Computed values

1. Ti4CN2 in I4/mmm: PET-MAD-S 1.6 (machine-learned potential) E_f -1.56 eV per atom